Within r²SCAN+D3(BJ), a nanosheet of TaMoSe$_4$ (space group #8) (2-layer slab) is found to have a mean distance to the nearest neighbour of 2.546 Å, a height between the outermost atoms of 9.840 Å and a mean spacing of the layers of 6.441 Å.
Within PBEsol, the (10-10) surface of K2AgNiBr6 (space group R-3) (4.2 Å film) is found to have a mean distance to the nearest neighbour of 2.563 Å, a distance between the film's outermost nuclei of 3.509 Å and a shortest distance between two atoms of 2.297 Å.